At the DFT-PBE level, the (111) surface of L12 LiAl3 (4.6 Å film) shows an electron work function of 3.81 eV. According to DFT-PBEsol, the (001) surface of CrB-type YbSi (Cmcm, #63) (7.7 Å film) has an electron work function of 3.57 eV. According to DFT-PBEsol, the (101) surface of Pt3Al (I4/mcm) (6.7 Å film) has an electron work function of 5.25 eV. At the optB88-vdW level, the (001) surface of Ta3Ge4Si2 (C2, #5) (6.7 Å film) shows an electron work function of 4.48 eV. At the DFT-PBE level, the (100) surface of WGeSi (I4mm, #107) (4.9 Å film) shows an electron work function of 4.77 eV. According to DFT (LDA), the (10-10) surface of GaSn (P63/mmc) (3.8 Å film) has an electron work function of 4.37 eV. According to DFT-PBE, the (001) surface of MnP-type WP (12.5 Å film) has an electron work function of 4.82 eV. In the lab, V (Im-3m) shows a work function of 4.3 eV (bulk). At the DFT-PBEsol level, the (110) surface of V (Im-3m, #229) (12.7 Å film) shows an electron work function of 4.85 eV. According to optB88-vdW, the (0001) surface of TaGeSi (P3212, #153) (11.1 Å film) has an electron work function of 4.48 eV. At the DFT-PBEsol level, the (11-20) surface of HfTaCN (R3m, #160) (9.5 Å film) shows an electron work function of 3.52 eV. According to rev-vdW-DF2, an ultrathin sheet of HfSTe (P3m1, #156) (1 layer) (remark: doubtful) has an electron work function of 5.02 eV. According to r2SCAN+rVV10, the (100) surface of PtNiSi2 (Pmn21) (3.5 Å film) has an electron work function of 4.64 eV. When TiN (Fm-3m) is measured, the work function is 3.74 eV. At the DFT-PBE level, the (110) surface of rock-salt TiN (Fm-3m) (13.4 Å film) shows an electron work function of 3.07 eV. At the vdW-DF-cx level, the (100) surface of ordered W0.5Mo0.5 (C2/m, #12) (4.4 Å film) shows an electron work function of 4.26 eV. At the DFT-r2SCAN level, the (100) surface of ZrGeTe (P4/nmm, #129) (3.8 Å film) shows an electron work function of 4.55 eV. According to DFT-PBE, a (11-20)-cut slab of VSe (about 7 Å thick) (remark: not the ground state) has an electron work function of 4.31 eV. According to DFT (LDA), a (111)-cut slab of Ta (about 10 Å thick, with Nb for the outermost Ta) has an electron work function of 3.55 eV. According to DFT-PBE, the (100) surface of La2NiS4 (I4/mmm, #139) (9.4 Å film) has an electron work function of 5.12 eV. At the DFT (LDA) level, V_{I} (q = 0) in a sheet of YCI (24-atom cell) (remark: doubtful) shows an electron work function of 4.05 eV. According to DFT-PBEsol, the (11-20) surface of CoAl2 (P-3m1, #164) (6.9 Å film) has an electron work function of 4.16 eV. At the DFT-PBE level, the (100) surface of IrCoNiSi6 (Imm2, #44) (3.8 Å film) shows an electron work function of 4.57 eV. According to DFT (LDA), the (001) surface of Ni3Sn4 (C2/m, #12) (5.1 Å film) has an electron work function of 4.46 eV. At the DFT-PBE level, Zr_{Se} (q = 0) (site 4 of 5) in a sheet of Hf2ZrSe5Te (27-atom cell) (remark: doubtful) shows an electron work function of 4.18 eV. According to PBE+D3(BJ), an ultrathin sheet of CuSnO2 (P4mm, #99) (2 layers) has an electron work function of 5.12 eV.